Simulation summary

Task: estimate the RPBE result for the (112) surface of Mn2FeAl in Imm2 (remark: on the first side of (112), next to Al, Fe and Mn).
Answer: DFT-RPBE energy of side-by-side N2 dissociation products -1.21 eV

Q: What does RPBE give for the (110) surface of MnCo3Al2 in P4/mmm (remark: on (110), next to Al, Co and Mn)?
A: The DFT-RPBE energy of side-by-side N2 dissociation products is -0.86 eV.